Calculated properties

Compound; Space group; Case; Theory; Remark; Result
adsorbate-free monoclinic ZrO₂(001) surface; -; ordered monolayer of the thiol C10H5F17S (R-SH → RS* + H*, R = 1H,1H,2H,2H-perfluorodecyl, H* on a surface anion); r2SCAN+rVV10 on rev-vdW-DF2 geometries; "not checked against measurements; the surface may rebuild to a lower form; a small difference, which magnifies errors; at one density or more, includes a rearrangement of the surface"; "reaction energy per additional molecule as coverage goes from 1.86 to 2.48 nm⁻² (negative if favourable) -2.6 eV; reaction energy per additional molecule as coverage goes from 2.48 to 3.73 nm⁻² (negative if favourable) -2.2 eV"
normal C-O bond in the near-interface region of the SiO₂/4H-SiC(11̄00) stack; -; 0.4 Å into the amorphous SiO2 from interface 1, total charge 0, reaction: C-O + H2 → C-H + H-O; r²SCAN; "one path at one site in one model; may include a change elsewhere in the stack; only H's modes are counted, with one too many at the saddle; not checked against measurements"; "ΔZPE of the forward barrier for H 0.055 eV; zero-point energy contribution to the forward reaction barrier for deuterium 0.039 eV; ΔZPE of the reverse barrier with hydrogen -0.131 eV; ZPE correction to the reverse activation energy (D) -0.093 eV; ΔZPE of reaction for H 0.186 eV; zero-point vibrational energy (ZPVE) correction to the energy of reaction, deuterium case 0.132 eV"
initially bare Pd(111), after adsorbing 5.1 O per nm²; -; 0.79 nm² cell; RPBE//r2SCAN+rVV10; "a rebuilt layer, which a real surface needn't reach; its electronic state is in doubt; r2SCAN+rVV10 missed its lab check on level shifts; r2SCAN+rVV10's magnetism here may be an artefact"; "vacuum level relative to the Fermi level 5.50 eV; change in work function from the unmodified surface 0.48 eV"
Q³ α-cristobalite SiO₂(101) surface (4.9 SiOH nm⁻²); -; "band of the Si-O stretch of O bonded to Hf and Si (mixed with the symmetric N-C stretch of CH3 bonded to N; the lower in wavenumber of 2 such; one mode per cell) at the reacting site after the step Hf-O-H* + SiH(NMe2)3 → Hf-O-SiH(NMe2)2* + HNMe2 (earlier: HfCl4 binds at O-H and loses Cl as HCl, then H2O replaces the grafted group's Cl with OH, releasing HCl (three times)), 1.6 nm² surface cell"; GGA-PBEsol; the product may have lower forms; mean bond length ⟨r⟩ of the stretching bonds 1.637 Å
RhSi; Pnma; solute Ge atoms, chemical potentials bounded by the elemental phases or spontaneous vacancy formation, competing compounds not considered; PBEsol on r2SCAN geometries; not checked against measurements; "Q_int (equilibrium, Rh-rich, from the most stable site) 5.02 eV; Q_int (equilibrium, Si-rich, from the most stable site) 3.25 eV"
interstitial H near the interface of pseudomorphic Si on Si0.75Ge0.25(001); -; depth 4.1 Å in Si₀.₇₅Ge₀.₂₅ (interface 1), 2-fold Si coordination for q = +1, 1-fold for q = -1; r²SCAN; "one site in one model; the same calculation in HSE06 missed its lab check"; U_eff (q = 0) -0.23 eV
AlN(10-10), with one OH on each top Al and one H on each top N; -; "In atom (in C2H6In; bonded to 2 C, and to 2 O of the surface) of the adsorbed product of the step O-H* + InMe3 → O-InMe2* + CH4, coverage 1.08 per nm²"; PBEsol ΔSCF on r2SCAN+rVV10 geometries; "not checked against measurements; the surface is metastable, as it has a lower form; the product may have lower forms"; XPS chemical shift of In 3d5/2 referenced to In bound to 3 C in gaseous In(CH3)3 -1.32 eV
Si₀.₅Ge₀.₅(100)-2×1 with 1 ML of Cl (one on every dimer atom); -; "surface Si atom (bonded to Si and 2 Ge, and to C of the adsorbate; 2.0 Å below the adsorbate-free surface's top heavy atom) beside reacted AlMe3 (split into C2H6AlCl (with Cl from the slab, on Cl) and CH3 (on Si)), surface coverage 0.82 nm⁻²"; PBEsol ΔSCF on r2SCAN+rVV10 geometries; "its lab check passed, but had no case like this; one random arrangement of the alloy; other products may be lower"; "Si 2p3/2 core ionization energy (relative to the vacuum level of the surface with no adsorbate, calibrated using one experimental peak) 105.43 eV; Si 2p3/2 relative binding energy (substrate line set to zero) 0.07 eV"
non-polar orthorhombic (Pbcn) Hf0.5Zr0.5O2; -; clamped to the polar phase's (011) plane at +3% biaxial strain, in its own lowest orientation, one quasi-random Hf16Zr16O64 cell; GGA-PBEsol; not checked against measurements; "min(a_pc, b_pc, c_pc) 4.824 Å; intermediate-length cell edge in the pseudocubic setting 5.400 Å; longest pseudocubic lattice constant 5.663 Å"
a-Al₂O₃ functionalized with OH at 7.2 groups/nm²; -; "C atom (bonded to 2 H and 2 C; C-C 1.53 to 1.54 Å) of intact adsorbed BuPO3H2, surface coverage 0.45 nm⁻²"; r2SCAN ΔSCF on r2SCAN+rVV10 geometries; "not checked against measurements; one small patch, and a learned potential made the glass; the surface is metastable, as it has a lower form"; "core-level C 1s binding-energy shift (relative to C bonded to 2 H and 2 C in gaseous BuPO3H2, 1.52 and 1.53 Å from its heavy neighbours) -0.22 eV; initial-state part of the C 1s shift (relative to C bonded to 2 H and 2 C in gaseous BuPO3H2, 1.52 and 1.53 Å from its heavy neighbours) 0.49 eV; final-state (screening) part of the C 1s shift (relative to C bonded to 2 H and 2 C in gaseous BuPO3H2, 1.52 and 1.53 Å from its heavy neighbours) -0.71 eV"
clean Ta(110); -; "surface Ta atom (bonded to 2 H and 10 Ta, and to C and Si of the adsorbate; 0.2 Å above the adsorbate-free surface's top heavy atom) beside reacted SiHMe3 (split into C3H9Si (on Ta) and H (on Ta)), surface coverage 0.81 nm⁻²"; r2SCAN+rVV10; other products may be lower; "minimum bond distance r_min(Ta–H) 2.03 Å; d_max(Ta–H) 2.17 Å; smallest bonded Ta–Ta distance 2.82 Å; largest bond length d(Ta–Ta) 3.39 Å; Ta–C(ads) bond length 2.63 Å; Ta–Si(ads) bond length 2.78 Å"
a-In–Ga–Zn–O with cation ratio In:Ga:Zn = 2:3:1; -; O atom (neighbours Ga at 1.83 Å (which has 5 O), In at 2.04 Å (5 O), In at 2.18 Å (6 O)), pristine, quenched model 5, 1 eV broadening, energies calibrated against the measured ZnO peak; r2SCAN with a full core hole; "such values missed their lab check; a learned potential made the glass"; "O K-edge absorption onset at a cross section of 0.25 Mb 531.65 eV; O K-edge XAS centroid (528–548 eV) 538.79 eV; energy position of peak 1 of 4 in the O K-edge X-ray absorption near-edge structure 532.9 eV; O K-edge absorption peak energy (2nd of 4 peaks) 538.1 eV; E_peak (O K-edge absorption, peak 3 of 4) 540.5 eV; E_peak (O K-edge XAS, peak 4 of 4) 546.2 eV"
WC; P-6m2; Ge migration by the vacancy mechanism, on W's site, paired with a vacancy of W; r²SCAN; -; "Bader charge on Ge at the saddle point 1.01 e; magnetic moment of Ge at the transition state 0 μB; saddle-point relaxation volume 2.1 Å3; d_min(Ge-C) at the TS 2.17 Å; d_min(Ge-W) at the TS 2.66 Å"
bare Si(100), with buckled dimers (p(2×2)); -; "N atom (bonded to 2 C and Hf; one of 2 alike) of intact adsorbed Hf(NEtMe)4, coverage 0.42 per nm²"; HSE06 ΔSCF on r2SCAN+rVV10 geometries; its lab check passed, but had no case like this; N 1s core ionization energy (relative to the vacuum level of the surface with no adsorbate, calibrated using one experimental peak) 402.97 eV
intermediate in the aqueous cleavage of the Si-O bond of Si(OSiH3)3-OH (a cluster model of SiO2) by F⁻ with NH4⁺; -; "3 further explicit waters, etchant at 1 mol/L, its parts already together, associative path; at this point: adduct"; ωB97M-V/SMD//B3LYP-D4; -; "Wiberg bond order (WBO) of the silicon–oxygen bond to the leaving group 0.69; IAO charge on the central Si atom 1.89 e; IAO-derived partial atomic charge on the O being displaced -0.87 e; Wiberg bond order of the new Si–F bond 0.48"
reaction CuCl(NH₃)(g) + e⁻ → Cu(NH₃)⁻(g, weakly bound fragment complex) + Cl(g); -; -; CCSD(T)//ωB97X-D3(BJ); not checked against measurements; minimum energy thermochemically required for the reaction at 0 K 4.19 eV
IrO₂; P4₂/mnm; Rhᵢ migration; RPBE on r2SCAN geometries; not checked against measurements; "activation energy for migration in the [001] direction 0.19 eV; 3D migration barrier 1.67 eV; solution energy at the highest saddle point, relative to bulk Rh 5.17 eV"
amorphous In-Ga-Zn oxide (In:Ga:Zn = 1:1:2); -; "O atom (bonded to 1 In, 1 Ga and 1 Zn; 2.98 Å from the defect) at interstitial H (charge -1; as H on metal; nearest metals Zn at 1.7 Å, In at 2.0 Å, In at 2.8 Å, Zn at 3.1 Å and Ga at 3.4 Å)"; r²SCAN; "not checked against measurements; a learned potential made the glass; usually not the lowest form at this charge; without the cell's charged background, about 0.2 eV higher per unit of positive charge; with the core hole its sign may differ"; "O 1s binding energy shift without final-state effects, relative to the O average in the defect-free film -0.33 eV; initial-state O 1s core-level binding energy shift relative to the same atom in the defect-free structure -0.08 eV"
interstitial F at the (101) twin boundary in MnP-type NiSi; -; 0.99 solute atoms per nm²; LAK + Landauer transport; "the same calculation in r2SCAN missed its lab check on pure metals' clean boundaries; a lower structure may exist; may not be converged"; solute contribution to the specific grain boundary resistance 0.29 fΩ m²
reaction Si₂Cl₆* → SiCl₂SiCl₃* + Cl* on Ni-terminated δ-Ni₂Si(100) (axes b < a < c) precovered with 1.9 PF₃ per nm²; -; supercell area of 1.05 nm²; harmonic transition-state theory on r2SCAN+rVV10//rev-vdW-DF2; "the same calculation in rev-vdW-DF2 missed its lab check on clean surfaces' barriers; may be too fast, as any rise to the separated fragments isn't counted"; "200 °C forward rate constant, log10(k/s⁻¹) 8.2; 300 °C forward rate constant, log10(k/s⁻¹) 8.9; 400 °C forward rate constant, log10(k/s⁻¹) 9.4"
clean Ir(111); -; "surface Ir atom (bonded to 9 Ir, and to Cl and Mo of the adsorbate; 0.1 Å above the adsorbate-free surface's top heavy atom) beside the adsorbed product of the step MoO2Cl2 → MoOCl2* + O*, surface coverage 0.98 nm⁻²"; r2SCAN on r2SCAN+rVV10 geometries; the product may have lower forms; "ground-state QTAIM charge of Ir -0.04 e; final-state Bader charge of Ir, including the core-hole charge -0.19 e"
glassy ZrSiO₄; -; reaction Zr-O + NH3 → Zr-NH2 + H-O of one molecule with one Zr-O bond, for one representative 1.99 Å Zr–O bond, attacked Zr coordinated by 6 O, leaving O by 3 Zr, at 107° and 119° to the breaking bond; PBE0-D3(BJ) on r2SCAN+rVV10 geometries; "the same calculation in r2SCAN+rVV10 missed its lab check on reaction energies; a learned potential made the glass; other bonds change too; the search is unsure in glasses with a metal; the attacked bond doesn't fully break"; E(product) − E(empty glass) − E(free molecule) 0.96 eV
amorphous In-Ga-Zn oxide (In:Ga:Zn = 1:2:1); -; "O atom (bonded to 1 In, 1 Ga and 2 Zn; to 1 In, 1 Ga and 1 Zn without the defect; 3.97 Å from the defect) at interstitial H (charge +1; as a hydroxyl; nearest metals Ga at 2.5 Å, Ga at 2.5 Å, Zn at 2.9 Å, In at 3.0 Å and In at 4.0 Å)"; r²SCAN; "not checked against measurements; a learned potential made the glass; includes a lasting rearrangement of the glass; without the cell's charged background, about 0.2 eV higher per unit of positive charge; with the core hole its sign may differ"; "O 1s binding energy shift without final-state effects, relative to the O average in the defect-free film 0.25 eV; initial-state O 1s core-level binding energy shift relative to the same atom in the defect-free structure 0.36 eV"
beta-Ga2O3; C2/m; Mg on Ga's site next to Si on Ga's site, charge 0, at a 6-fold site of Ga and a 4-fold site of Ga, C1 symmetry, local vibrational mode: the 4th highest of 4, mostly of atoms other than the defect's Si; r²SCAN; "its lab check passed, but had no case like this; may lie within the host's longitudinal optical band"; "harmonic frequency 828 1/cm; harmonic frequency with the defect's ²⁸Si replaced by ³⁰Si 825 1/cm"
initially clean, unterminated 4H-SiC(112̄0) after adsorbing 3.7 nm⁻² of Br; -; reaction Br(g) → Br(surface), 1.07 nm² supercell; RPBE//r2SCAN+rVV10; r2SCAN+rVV10 missed its lab check on metals; mean ΔE_rxn from zero up to this coverage -2.46 eV
interstitial B at the coincidence interface of C54 TiSi2(001) with N-terminated wurtzite AlN(000-1); -; a single solute atom per 0.79 nm², 4:9 in-plane cell ratio, misoriented by 0.1°, AlN strained 2.5%/1.9%, shortest axis taken as a and longest as c; RPBE; "the same calculation in r2SCAN missed its lab check; an idealized interface, with no sites tried inside the AlN; the fracture surfaces are metastable; the conductor would break within itself first; includes a transfer of charge that parted faces wouldn't have"; free-surface minus interface segregation energy per solute atom (Rice-Wang, negative = embrittling), with the solute on the AlN fracture surface -1.98 eV
shorted FeCAP made of (001)-oriented Pca21 HfO₂ and (111)-oriented, titanium-terminated TiC electrodes; -; t_FE = 8 cation layers, B1-TiC strained to the FE lattice, abrupt monodomain model, P vs. cubic fluorite; r2SCAN+rVV10; "this method missed its lab check; includes any change in the interface's bonding"; "change in electron barrier height on polarisation reversal (pointing away from the electrode minus towards it) 0.53 eV; effective screening length 0.047 Å"
ferroelectric orthorhombic HfO₂; -; carbon on the oxygen site adjacent to carbon on the oxygen site (CO–CO), charge -1, spin 1/2, on the O site with 4 Hf at a mean 2.18 Å and the O site with 4 Hf at a mean 2.18 Å, about C1 symmetry, nucleus: C with 1 C at 1.48 Å and 4 Hf at 2.14 to 2.45 Å, part of the defect, 1.48 Å from the atom with the most spin; r2SCAN on HSE06 geometries; the electron may be partly the host's own; integrated spin magnetization in the atom's Voronoi volume 0.200 electrons
HfZrO₄; Pc; lanthanum on the hafnium site adjacent to a vacant oxygen site (LaHf–VO), polar orthorhombic polymorph, (001) planes occupied alternately by hafnium and zirconium, net charge -2, electron spin 1/2, at the oxygen position averaging 2.11 Å from 2 Hf and 1 Zr, symmetry close to C1; PBEsol on HSE06 geometries; -; "total hafnium spin population 0.15 electrons; total lanthanum spin population 0.11 electrons; total oxygen spin population 0.35 electrons; total zirconium spin population 0.38 electrons"
gaseous GeCl4(NH3); -; name: amminetetrachlorogermanium; binary-encounter-Bethe (BEB) theory on G0W0 levels//ωB97X-D3(BJ); not checked against measurements; "electron-impact ionization rate constant (Maxwellian EEDF, T_e = 2 eV) 3.9e-16 m³/s; electron-impact ionization rate constant (Maxwellian EEDF, T_e = 3 eV) 3.7e-15 m³/s; electron-impact ionization rate constant (Maxwellian EEDF, T_e = 5 eV) 2.7e-14 m³/s; electron-impact ionization rate constant (Maxwellian EEDF, T_e = 10 eV) 1.4e-13 m³/s"
F⁻-assisted hydrolysis of the Si–N bond in the silicon nitride cluster model SiF₃-N(SiH₃)₂ in aqueous solution; -; explicit solvation by 3 further H2O, 1 mol dm⁻³ etchant, by an associative mechanism; LC-ωPBE-D3(BJ)/SMD//B3LYP-D4; "this method missed its lab check; another of the molecules may react from a side branch more easily; ωB97M-V's Si-N barriers are far below those from measured etch rates"; "ΔG‡(25 °C, largest rise from reactants or any earlier minimum) 62.6 kJ/mol; log₁₀(k_TST/s⁻¹) per bond (25 °C, [etchant] = 1 M) 1.8"
ScAl₇N₈; Cm; manganese interstitial (Mnᵢ), ordered alloy; G0W0@r2SCAN + r2SCAN relaxation energies; "a lower state may be missing; less sure for a partly filled d or f shell; the host's gap may be too narrow; not converged with the cell's size; not checked against measurements"; (2+/+) CTL above the VBM 3.30 eV